Simulation summary

PdBrCl (R-3m) (4 + 4 superlattice) was studied in rev-vdW-DF2 (remark: doubtful), where its density of states within about 0.4 eV of the Fermi level equals 1.435 states/eV per atom.
Within vdW-DF-cx, a sheet of MoS2 (two layers, parallel, S over S) is found to have a binding energy of the two layers of 0.307 J/m².